crystal & symmetry & system & theory & remark & isotopic shift Δν in the harmonic approximation (¹⁰B relative to ¹¹B at the B atom of the defect) [cm^-1] \\
\hline
wurtzite GaN & P63mc & B on Ga's site next to a vacancy of N, charge +3, Cs symmetry, local vibrational mode: the 9th highest of 9, in a phonon gap & r²SCAN & its lab check passed, but had no case like this & 3.7 \\